Computed values

At the optB88-vdW//rev-vdW-DF2 level, the surface reaction SiI2OCH(CH3)2_ads → SiIOCH(CH3)2_ads + I_ads on C54-type TiSi2(131) terminated by both Si and Ti atoms (axis convention a < b < c) (remark: the same calculation in rev-vdW-DF2 missed its lab check) shows an activation energy from the adsorbed reactant of 0.00 eV.
According to r2SCAN ΔSCF, a pair made of a Hf-for-Zr substitution and an interstitial H atom in m-ZrO2 (charge +1, atom: Hf with 7 O at 2.07 to 2.18 Å and 1 H at 2.35 Å, part of the defect) (remark: such values missed their lab check, which had only other elements; the frozen core may make Hf's shifts 10 to 20% too large) has a Hf 4f BE shift referenced to the hafnium-on-zirconium defect with charge 0 of 0.31 eV, an initial-state Hf 4f binding-energy shift with respect to the Hf_Zr defect with charge 0 of 0.30 eV and a final-state screening term in ΔE_B(Hf 4f) relative to Hf_Zr(q = 0) of 0.01 eV.
At the optB88-vdW//rev-vdW-DF2 level, F adsorbed on the Al/Rh-terminated (110) surface of RhAl with 7.9 preadsorbed C atoms per nm² (A = 1.01 nm²) (remark: the same calculation in rev-vdW-DF2 missed its lab check on clean surfaces; the surface itself rearranges; the layer rearranges into a higher form than its reference, and a lower one may exist; an adsorbed state may be short-lived; the layer has a lower arrangement that the search missed; may include a further rebuilding of the surface; the layer is metastable) shows an E_ads (negative if bound) of -6.10 eV and a coverage-induced change in adsorption energy from the clean surface (positive if weaker) of -1.34 eV.
At the RPBE level, Pt at the Σ17 (530)[001] symmetric tilt grain boundary in bcc Mo (one solute atom per 0.87 nm²) (remark: the same calculation in r2SCAN missed its lab check) shows a solute segregation energy to the lowest-energy site from a substitutional site in bulk Mo (negative if bound) of -1.27 eV.